First-principles data

We ran r2SCAN, Reuss's bound at 300 K on K₃Lu(BO₃)₂ (space group Pnma) and found that its r2SCAN-calculated K_Reuss at room temperature is 59.4 GPa.
When CaTa2O6 (space group P-31m) is calculated with r2SCAN meta-GGA, the density ρ is 6.91 g/cc, the E_compound − E_competing phases is 46 meV/atom and the E_coh is 7.14 eV atom⁻¹.
We ran r2SCAN meta-GGA on MnSn₂F₆ (space group P1) and found that its computed lowest direct bandgap is 2.46 eV.
When Li₅CuAs₂ (space group P6̄m2) is calculated with r2SCAN+rVV10, the volume per atom is 15.1 Å³/atom.
We ran r2SCAN+rVV10 on K2S2 (space group Immm) and found that its volume per atom is 31.9 Å³/atom.
When LaCoIn₅ (space group P4/mmm) is calculated with PBEsol with the coupling to phonons, the linear specific heat coefficient is 7.31 mJ/(mol K²).
We ran PBEsol, for the best-conducting or the mean polarisation on Zn₃F₇ (space group Cmmm) (wavelength: 633, thickness: 10) and found that its lowest plasmon energy (best-conducting or mean polarization) is 2.49 eV.
When La₂SnS₅ (space group Pbam) is calculated with Boltzmann equation in r2SCAN, the isotropic average of the lattice thermal conductivity tensor at room temperature (Boltzmann transport, r2SCAN meta-GGA) is 2.20 W/m-K.
We ran r2SCAN meta-GGA on Ag₂HgSnS₄ (space group I4̄2m) and found that its density ρ is 5.57 g/cc and its E_coh is 2.96 eV atom⁻¹. Experimentally, Ag2HgSnS4 (orthorhombic) has a density of 5.774 g/cm³ (calculated from lattice parameters, X-ray).
We ran r2SCAN+rVV10, averaged at 300 K on MoSBr (space group F4̄3m) and found that its direction-averaged hole mass is 12.809 m_0.
When Ba2AlSbO6 (space group Fm-3m) is calculated with r2SCAN meta-GGA, the average electron effective mass is 0.29 m_0.
When RbSn2F5 (space group Imm2) (gap: G0W0, wavelength: 240, thickness: 500) is calculated with r2SCAN+rVV10 with independent particles and G0W0's gap, the IPA optical dielectric constant is 2.92.
When ThS2 (space group P-62m) is calculated with r2SCAN meta-GGA, the ΔE_f is -2.29 eV atom⁻¹. Experiment gives ThS2 (Pnma) a formation enthalpy of -626.3 kJ/mol (298 K).
When SrCdSbBr (space group P-3m1) is calculated with DD-r2SCANH with spin-orbit coupling, the smallest vertical gap relative to the band gap E_g, both from DD-r2SCANH is 0.01 eV.
When KLiO (space group Cmce) is calculated with r2SCAN meta-GGA, the frequency of the highest optical mode at q = 0 neglecting LO–TO splitting is 677 1/cm, the wavenumber of the most intense Raman band is 172 1/cm, the Raman efficiency of the most intense line above 50 cm⁻¹ is 17.1 10⁻⁹ per cm and steradian, the total Raman efficiency S_tot for shifts above 50 cm⁻¹ without LO lines is 37.2 10⁻⁹ per cm and steradian and the area fraction of the most intense Raman band among all bands above 50 cm⁻¹ (excluding longitudinal modes) is 46 %.
We ran r2SCAN meta-GGA on K₂ZrSb₂O₆ (space group R3̄m) and found that its computed bandgap is 3.72 eV.